Computed values

HSE06 on r2SCAN geometries run on amorphous indium gallium zinc oxide with an atomic ratio of In:Ga:Zn = 2:3:1, O atom (bonded to 1 In and 2 Ga at 1.85 to 2.22 Å), defect-free, quenched sample 8 (remark: such values missed their lab check; a learned potential made the glass) finished: ¹⁷O quadrupole coupling constant (C_Q) = 4.79 MHz
r²SCAN run on Ni₂Al₃ (P-3m1), Pt diffusing by the vacancy mechanism, on Al's site, paired with a vacancy of Al (remark: in the lowest pair an atom of Ni has filled the Al vacancy and left its own site empty) finished: Bader charge on Pt in the most stable configuration = -2.09 e, Pt magnetic moment in the lowest-energy configuration = 0 μB, ΔV_rel (ground state) = -7.6 Å^3, shortest Pt-Al distance in the lowest-energy state = 2.52 angstrom, shortest Pt-Ni distance in the lowest-energy state = 2.55 angstrom
RPBE//r2SCAN+rVV10 run on surface of amorphous Al₂O₃, initially clean, with HBr adsorbed at an areal density of 2.7 nm⁻², reaction HBr(g) → HBr(surface, split or whole), 1.11 nm² cell (remark: not checked against measurements; a rebuilt layer, which a real surface needn't reach; one patch of a glass that a learned potential made) finished: mean ΔE_rxn from zero up to this coverage = -1.41 eV, mean ΔE_rxn from 0.9 nm⁻² up to this coverage = -1.10 eV
r²SCAN run on amorphous In-Ga-Zn oxide (In:Ga:Zn = 1:3:6), O atom (bonded to 1 In and 2 Ga at 1.83 to 2.31 Å), defect-free, quenched sample 8 (remark: such values missed their lab check; a learned potential made the glass) finished: ¹⁷O quadrupole coupling constant (C_Q) = 5.36 MHz, asymmetry ηQ of the quadrupole coupling tensor = 0.24
r2SCAN molecular dynamics run on Cl-passivated 2×1 Si(100) surface with each dimer atom capped by a single Cl, one impact of a neutral 25 eV Cl atom, incident along the normal, on a line that passes 1.91 Å from Si 1.2 Å below the top and 0.14 Å from Si 2.5 Å below the top, slab at 0 K, depths below the host's highest atom, negative above it (remark: one trajectory, not a mean) finished: total kinetic energy of the slab atoms after 545.4 fs = 3.45 eV
PW6B95-D3(BJ)//ωB97X-D3(BJ) run on product complex of the gas-phase protolysis Rh(EtCp)(CO)2 + HCl → RhCl(CO)2 + EtCpH, singlet; EtCpH: 1-ethylcyclopentadiene (remark: not checked against measurements) finished: ΔH(298 K) relative to separated reactants = -18.7 kJ mol⁻¹
LAK with a full core hole on r2SCAN geometries run on amorphous indium gallium zinc oxide with an atomic ratio of In:Ga:Zn = 3:1:2, O atom (of a hydroxyl; neighbours Zn at 1.99 Å (which has 4 O), In at 2.16 Å (6 O), Ga at 2.30 Å (5 O); H at 0.973 Å; 0.97 Å from the defect) at interstitial H (charge +1; as a hydroxyl; nearest metals Zn at 2.5 Å, In at 2.7 Å, Ga at 2.8 Å, Ga at 3.0 Å and In at 3.1 Å) (remark: such values missed their lab check; a learned potential made the glass; the structure isn't a minimum in HSE06) finished: ΔE_onset (O K-edge XAS, relative to the same atom without the defect) = 2.35 eV, O K-edge XAS spectral centroid relative to that of the same atom in the absence of the defect = 0.64 eV
PBEsol (partly with r2SCAN force constants) + T-matrix and Boltzmann transport run on BN (F-43m), interstitial W, neutral (remark: the same calculation in r2SCAN missed its lab check; rough, as it's largely extrapolated to long waves; from a small supercell, whose images affect the defect strongly) finished: κ_lat(300 K) at a defect concentration of 1×10²¹ cm⁻³ = 35.4 W/(m K)
r²SCAN run on rutile GeO2 (P42/mnm), Cd on Ge's site, net spin 2 μB at charge 0 and 1 μB at charge -1 (remark: such values missed their lab check) finished: ħω_eff, charge state q = 0, along the 0/-1 configuration coordinate = 58 meV, reorganization energy in charge state -1, from the optimized geometry of charge state 0 = 0.64 eV, Huang–Rhys factor S for relaxation in charge state -1 from the geometry of charge state 0 = 8.5, ħω_eff, charge state q = -1, along the 0/-1 configuration coordinate = 63 meV, FWHM at 0 K of the luminescence from electron capture by a centre of charge 0 = 0.53 eV
r2SCAN on HSE06 geometries run on 4H-silicon carbide (P6₃mc), Be-O pair (Be_{Si}–Oᵢ), 4H polytype, charge -1, spin 1/2, on the quasi-cubic site of Si, about Cs symmetry, nucleus: C with 1 O at 1.36 Å and 2 Si at 1.81 Å, with the most spin (remark: in a test radical the isotropic part was over 25% off the all-electron value) finished: isotropic ¹³C hyperfine coupling constant = 128 MHz, ¹³C anisotropic hyperfine parameter b (A∥ = a + 2b) = 70.2 MHz
rev-vdW-DF2 run on bare (001)-oriented monoclinic ZrO₂ surface, ordered monolayer of the phosphonic acid C4H11O3P (R-PO(OH)2 → RPO3H* + H*, R = butyl, H* on a surface anion), 2.48 molecules per nm², 2 per cell (remark: this kind of calculation missed its lab check; such tilts were far too large; protons moved, so the layer isn't quite the equation's product; includes a rearrangement of the surface) finished: tail tilt ⟨θ⟩ from the surface normal = 65.5 degrees
LAK on r2SCAN geometries run on amorphous Ga2O3, O atom (bonded to 3 Ga; 2.62 Å from the defect) at an O vacancy holding one H (charge -1; as H on metal; the missing O was bonded to 3 Ga; nearest metals Ga at 1.4 Å, Ga at 1.5 Å, Ga at 2.6 Å, Ga at 2.8 Å and Ga at 3.4 Å) (remark: such values missed their lab check; a learned potential made the glass; the structure isn't a minimum in HSE06; metals trap two of the electrons) finished: ¹⁷O quadrupole coupling constant (C_Q) = 4.69 MHz